First-principles data

gas-phase cleavage of PtBr(CO)₂⁺ into PtBr(CO) and CO with charge retention on CO by ωB97M-V//ωB97X-D3(BJ) (remark: not checked against measurements) => ΔE of dissociation at 0 K 6.70 eV